When the reaction O-H* + Hf(OiPr)4 → O-Hf(OiPr)3* + iPrOH (Hf(OiPr)4 = tetraisopropoxohafnium) at a full inhibitor layer of (dimethylamino)trimethylsilane (bound by SiMe3(NMe2) + H* → SiC3H9* + C2H7N; 2.5 per nm²), less one molecule per cell, on amorphous HfO2 surface with an OH density of 6.7 nm⁻² (1.19 nm² cell, gas at 10 Pa) is calculated with transition-state theory on optB88-vdW//r²SCAN+rVV10 (remark: not checked against measurements; one patch of a glass that a learned potential made; with estimated vibrations), the log10(r_net / s⁻¹) per site at 150 °C, competing reactions neglected is 4.1, the log10(r_net / s⁻¹) per site at 250 °C, competing reactions neglected is 4.1 and the log10(r_net / s⁻¹) per site at 350 °C, competing reactions neglected is 3.9.
We ran transition-state theory on rev-vdW-DF2//r²SCAN+rVV10 on the reaction Ru(tmm)(CO)3 → C7H5O3Ru* + H* (by C-H scission; Ru(tmm)(CO)3 = tricarbonyl(trimethylenemethane)ruthenium) on H-terminated Co(0001) with one H atom in every fcc hollow (0.84 nm² cell, gas at 10 Pa) (remark: this method missed its lab check on sticking probabilities; another reaction may be faster; assumes that the H is carried off; with estimated vibrations) and found that its log10(r_net / s⁻¹) per site at 150 °C, competing reactions neglected is -24.0, its log10(r_net / s⁻¹) per site at 250 °C, competing reactions neglected is -19.7, its log10(r_net / s⁻¹) per site at 350 °C, competing reactions neglected is -16.8 and its log10(r_net / s⁻¹) per site at 450 °C, competing reactions neglected is -14.7.
We ran transition-state theory on r²SCAN+rVV10 on the reaction Ru(cymene)(chd·H)* + H2 → Ru(chd·H)(H2)* + cymene (with further changes of bonds) on Si(100)-(2×1), with one H on each dimer atom, carrying the product of Si-H* + Ru(cymene)(chd) → Si-Ru(cymene)(chd·H)* (1.18 nm² cell, gas at 10 Pa) (remark: not checked against measurements; a lower path may exist; other bonds change too; the precursor's own reaction is doubtful; with estimated vibrations) and found that its log10(r_net / s⁻¹) per site at 150 °C, competing reactions neglected is -9.2, its log10(r_net / s⁻¹) per site at 250 °C, competing reactions neglected is -6.7, its log10(r_net / s⁻¹) per site at 350 °C, competing reactions neglected is -5.0 and its log10(r_net / s⁻¹) per site at 450 °C, competing reactions neglected is -3.7.
We ran transition-state theory on ωB97M-V//r²SCAN+rVV10 on the reaction O-H* + LaCp3 → O-La(C5H5)2* + CpH (LaCp3 = tris(cyclopentadienyl)lanthanum) at a full inhibitor layer of (dimethylamino)trimethylsilane (bound by SiMe3(NMe2) + H* → SiC3H9* + C2H7N; 2.8 per nm²), less one molecule per cell, on amorphous SiO2 surface with an OH density of 4.1 nm⁻² (1.45 nm² cell, gas at 10 Pa) (remark: not checked against measurements; one patch of a glass that a learned potential made; the slab has a lower form; with estimated vibrations) and found that its log10(r_net / s⁻¹) per site at 150 °C, competing reactions neglected is 1.9, its log10(r_net / s⁻¹) per site at 250 °C, competing reactions neglected is 1.2 and its log10(r_net / s⁻¹) per site at 350 °C, competing reactions neglected is 0.7.